RuCo2NiSi8 in R3m, -1% uniaxial strain along [0001] by PBE -> volume per atom 13.4 A^3/atom